DFT results

Q: What does LAK on r²SCAN geometries give for an O atom (bonded to 2 In and 1 Ga; 2.57 Å from the defect) at two interstitial H from a split H2 (charge 0; as one H on metal and a hydroxyl; the metals nearest to either H are In at 1.8 Å, Ga at 2.3 Å, In at 2.7 Å, In at 2.7 Å and In at 2.8 Å) in amorphous In-Ga oxide (In:Ga = 1:1) (remark: such values missed their lab check; a learned potential made the glass)?
A: The nuclear quadrupole coupling constant C_Q of ¹⁷O is 4.99 MHz.

Task: estimate the r²SCAN with semicore states result for an O atom (bonded to 4 In at 2.11 to 2.26 Å) (the higher in coupling of 2 such) in In<sub>2</sub>O<sub>3</sub> (amorphous) (defect-free, quenched sample 6) (remark: such values missed their lab check; a learned potential made the glass).
Answer: nuclear quadrupole coupling constant C_Q of ¹⁷O -0.96 MHz

Q: What does r2SCAN give for an O atom (bonded to 3 Ga; 3.87 Å from the defect) at an O vacancy (charge 0; the missing O was bonded to 1 In, 1 Ga and 1 Zn; nearest metals Ga at 1.7 Å, In at 1.8 Å, Zn at 1.9 Å, Ga at 3.7 Å and In at 4.0 Å) in amorphous oxide with a metal composition of In:Ga:Zn = 1:2:1 (remark: such values missed their lab check; a learned potential made the glass)?
A: The nuclear quadrupole coupling constant C_Q of ¹⁷O is 4.89 MHz and the η<sub>Q</sub> is 0.43.

Q: What does HSE06 on r²SCAN geometries give for an O atom (bonded to 1 In and 2 Zn; 3.02 Å from the defect) at an O vacancy holding one H (charge -1; as H on metal; the missing O was bonded to 1 In, 1 Ga and 2 Zn; nearest metals Zn at 1.8 Å, Zn at 1.9 Å, Ga at 2.1 Å, In at 2.4 Å and In at 3.4 Å) in amorphous oxide with a metal composition of In:Ga:Zn = 2:3:1 (remark: such values missed their lab check; a learned potential made the glass; metals trap two of the electrons, and in HSE06 such forms are almost never as stable as charge +1)?
A: The nuclear quadrupole coupling constant C_Q of ¹⁷O is 3.11 MHz.

Task: estimate the LAK on r²SCAN geometries result for an O atom (bonded to 3 In; 2.94 Å from the defect) at an O vacancy (charge +2; the missing O was bonded to 4 In; nearest metals In at 2.4 Å, In at 2.4 Å, In at 2.6 Å, In at 2.7 Å and Ga at 3.3 Å) in amorphous oxide with a metal composition of In:Ga:Zn = 3:2:1 (remark: such values missed their lab check; a learned potential made the glass; includes a lasting rearrangement of the glass).
Answer: nuclear quadrupole coupling constant C_Q of ¹⁷O 5.00 MHz

Task: estimate the r²SCAN with semicore states result for an O atom (bonded to 1 Ga and 3 Zn at 1.87 to 2.13 Å) in amorphous gallium zinc oxide with an atomic Ga:Zn ratio of 1:1 (defect-free, quenched sample 5) (remark: such values missed their lab check; a learned potential made the glass).
Answer: nuclear quadrupole coupling constant C_Q of ¹⁷O -3.79 MHz

Task: estimate the LAK on r²SCAN geometries result for an O atom (bonded to 4 Zn; 3.48 Å from the defect) at interstitial H (charge -1; as H on metal; nearest metals Zn at 1.6 Å, Zn at 1.8 Å, Ga at 2.5 Å, Zn at 3.1 Å and Zn at 3.3 Å) in amorphous oxide with a metal composition of In:Ga:Zn = 1:3:6 (remark: such values missed their lab check; a learned potential made the glass; usually not the lowest form at this charge).
Answer: nuclear quadrupole coupling constant C_Q of ¹⁷O 0.97 MHz

Q: What does LAK on r²SCAN geometries give for an O atom (bonded to 2 In and 2 Ga at 1.89 to 2.29 Å) in amorphous In-Ga oxide (In:Ga = 1:5) (defect-free, quenched sample 6) (remark: such values missed their lab check; a learned potential made the glass)?
A: The nuclear quadrupole coupling constant C_Q of ¹⁷O is -1.97 MHz.

Q: What does HSE06 on r²SCAN geometries give for an O atom (bonded to 2 In and 2 Zn; 3.60 Å from the defect) at an O vacancy (charge +2; the missing O was bonded to 1 In and 3 Zn; nearest metals Zn at 2.4 Å, Zn at 2.5 Å, Zn at 2.7 Å, Zn at 3.1 Å and In at 3.1 Å) in amorphous In-Zn oxide (In:Zn = 1:5) (remark: such values missed their lab check; a learned potential made the glass; includes a lasting rearrangement of the glass)?
A: The nuclear quadrupole coupling constant C_Q of ¹⁷O is -1.86 MHz.

Task: estimate the LAK on r²SCAN geometries result for an O atom (bonded to 3 Ga; 3.83 Å from the defect) at interstitial H (charge -1; as a hydroxyl; nearest metals Zn at 2.4 Å, Ga at 2.5 Å, In at 2.6 Å, Zn at 2.7 Å and Zn at 2.7 Å) in amorphous oxide with a metal composition of In:Ga:Zn = 1:4:1 (remark: such values missed their lab check; a learned potential made the glass; it may ionize in a larger cell; metals trap two of the electrons, and in HSE06 such forms are almost never as stable as charge +1).
Answer: nuclear quadrupole coupling constant C_Q of ¹⁷O 3.69 MHz

Q: What does LAK on r²SCAN geometries give for an O atom (bonded to 1 In and 3 Zn at 1.90 to 2.11 Å) in amorphous oxide with a metal composition of In:Ga:Zn = 2:1:3 (defect-free, quenched sample 6) (remark: such values missed their lab check; a learned potential made the glass)?
A: The nuclear quadrupole coupling constant C_Q of ¹⁷O is -2.84 MHz.

Task: estimate the r²SCAN with semicore states result for an O atom (bonded to 4 In at 2.10 to 2.25 Å) in amorphous indium gallium oxide with an atomic In:Ga ratio of 3:1 (defect-free, quenched sample 5) (remark: such values missed their lab check; a learned potential made the glass).
Answer: nuclear quadrupole coupling constant C_Q of ¹⁷O -2.23 MHz

Q: What does r²SCAN with semicore states give for an O atom (bonded to 2 Ga and 1 Zn at 1.85 to 2.03 Å) in amorphous gallium zinc oxide with an atomic Ga:Zn ratio of 2:1 (defect-free, quenched sample 5) (remark: such values missed their lab check; a learned potential made the glass)?
A: The nuclear quadrupole coupling constant C_Q of ¹⁷O is 5.11 MHz.

Q: What does HSE06 on r²SCAN geometries give for an O atom (bonded to 3 In and 1 Ga; 3.72 Å from the defect) at an O vacancy holding one H (charge +1; as H on metal; the missing O was bonded to 3 Ga; nearest metals Ga at 1.9 Å, Ga at 2.3 Å, Ga at 2.7 Å, Ga at 2.9 Å and Ga at 2.9 Å) in amorphous indium gallium oxide with an atomic In:Ga ratio of 1:2 (remark: such values missed their lab check; a learned potential made the glass; the sign means little, as η is near 1)?
A: The nuclear quadrupole coupling constant C_Q of ¹⁷O is 1.86 MHz.

Task: estimate the r²SCAN with semicore states result for an O atom (bonded to 3 Ga at 1.83 to 1.95 Å) (the highest in coupling of 3 such) in amorphous gallium zinc oxide with an atomic Ga:Zn ratio of 5:1 (defect-free, quenched sample 4) (remark: such values missed their lab check; a learned potential made the glass).
Answer: nuclear quadrupole coupling constant C_Q of ¹⁷O 5.43 MHz

Task: estimate the LAK on r²SCAN geometries result for an O atom (neighbours Ga at 1.83 Å (which has 4 O), Ga at 1.93 Å (5 O), Ga at 1.97 Å (4 O); 3.03 Å from the defect) at an O vacancy (charge 0; the missing O was bonded to 3 Ga; nearest metals Ga at 1.4 Å, Ga at 1.7 Å, Ga at 2.3 Å, Ga at 3.3 Å and Ga at 3.4 Å) in amorphous Ga2O3 (remark: such values missed their lab check; a learned potential made the glass; includes a lasting rearrangement of the glass).
Answer: nuclear quadrupole coupling constant C_Q of ¹⁷O 5.25 MHz and η<sub>Q</sub> 0.32

Q: What does LAK on r²SCAN geometries give for an O atom (bonded to 3 In and 1 Zn; 2.39 Å from the defect) at an O vacancy (charge 0; the missing O was bonded to 3 In and 1 Zn; nearest metals Zn at 1.5 Å, In at 2.1 Å, In at 2.1 Å, In at 2.6 Å and In at 3.5 Å) in amorphous In-Ga-Zn oxide (In:Ga:Zn = 2:1:1) (remark: such values missed their lab check; a learned potential made the glass; it may ionize in a larger cell; the sign means little, as η is near 1)?
A: The nuclear quadrupole coupling constant C_Q of ¹⁷O is -3.43 MHz.

Task: estimate the HSE06 on r²SCAN geometries result for an O atom (bonded to 3 In and 1 Ga; to 2 In and 1 Ga without the defect; 3.49 Å from the defect) at an O vacancy (charge +2; the missing O was bonded to 3 In and 1 Ga; nearest metals Ga at 2.0 Å, In at 2.3 Å, In at 2.4 Å, In at 2.9 Å and In at 3.5 Å) in amorphous oxide with a metal composition of In:Ga:Zn = 10:1:1 (remark: such values missed their lab check; a learned potential made the glass; includes a lasting rearrangement of the glass).
Answer: nuclear quadrupole coupling constant C_Q of ¹⁷O 3.31 MHz

Task: estimate the LAK on r²SCAN geometries result for an O atom (bonded to 4 In at 2.08 to 2.23 Å) in amorphous In-Zn oxide (In:Zn = 5:1) (defect-free, quenched sample 4) (remark: such values missed their lab check; a learned potential made the glass).
Answer: nuclear quadrupole coupling constant C_Q of ¹⁷O 2.63 MHz

Q: What does LAK on r²SCAN geometries give for an O atom (bonded to 1 In and 4 Zn; 3.29 Å from the defect) at an O vacancy (charge +2; the missing O was bonded to 4 Zn; nearest metals Zn at 1.8 Å, Zn at 1.9 Å, Zn at 2.0 Å, Zn at 2.1 Å and Zn at 3.0 Å) in amorphous indium zinc oxide with an atomic In:Zn ratio of 1:3 (remark: such values missed their lab check; a learned potential made the glass)?
A: The nuclear quadrupole coupling constant C_Q of ¹⁷O is 1.77 MHz.

Q: What does r2SCAN give for an O atom (bonded to 1 Ga and 3 Zn; 3.16 Å from the defect) at an O vacancy holding one H (charge -1; as H on metal; the missing O was bonded to 1 Ga and 3 Zn; nearest metals Ga at 1.6 Å, Zn at 1.7 Å, Zn at 2.1 Å, Zn at 2.2 Å and Zn at 3.0 Å) in amorphous Ga-Zn oxide (Ga:Zn = 1:5) (remark: such values missed their lab check; a learned potential made the glass; it may ionize in a larger cell; metals trap two of the electrons, and in HSE06 such forms are almost never as stable as charge +1)?
A: The nuclear quadrupole coupling constant C_Q of ¹⁷O is -2.27 MHz and the η<sub>Q</sub> is 0.88.

Task: estimate the r2SCAN result for an O atom (bonded to 2 Ga and 1 Zn; 1.81 Å from the defect) at an O vacancy (charge +2; the missing O was bonded to 1 Ga and 2 Zn; nearest metals Ga at 1.9 Å, Zn at 2.6 Å, Zn at 3.0 Å, Ga at 3.0 Å and Zn at 3.6 Å) in amorphous gallium zinc oxide with an atomic Ga:Zn ratio of 1:2 (remark: such values missed their lab check; a learned potential made the glass; the sign means little, as η is near 1).
Answer: nuclear quadrupole coupling constant C_Q of ¹⁷O 4.89 MHz and η<sub>Q</sub> 0.98

Task: estimate the LAK on r²SCAN geometries result for an O atom (bonded to 1 In and 2 Zn; to 2 In and 2 Zn without the defect; 3.45 Å from the defect) at an O vacancy with one H 3.7 Å away (charge -1; as H on metal; the missing O was bonded to 1 In and 2 Zn; the metals nearest to the vacant site are Zn at 1.7 Å, In at 1.8 Å, Zn at 1.8 Å, Zn at 3.0 Å and In at 3.4 Å) in amorphous indium zinc oxide with an atomic In:Zn ratio of 2:1 (remark: such values missed their lab check; a learned potential made the glass; it may ionize in a larger cell; metals trap two of the electrons, and in HSE06 such forms are almost never as stable as charge +1).
Answer: nuclear quadrupole coupling constant C_Q of ¹⁷O 4.98 MHz

Task: estimate the HSE06 on r²SCAN geometries result for an O atom (bonded to 1 In, 1 Ga and 1 Zn; 3.23 Å from the defect) at an O vacancy holding one H (charge +1; as H on metal; the missing O was bonded to 2 In and 1 Ga; nearest metals Ga at 1.7 Å, In at 2.2 Å, In at 2.3 Å, Ga at 3.0 Å and Zn at 3.1 Å) in amorphous InGaZnO4 of low density (4.75 g/cm³) (remark: such values missed their lab check; a learned potential made the glass).
Answer: nuclear quadrupole coupling constant C_Q of ¹⁷O 3.77 MHz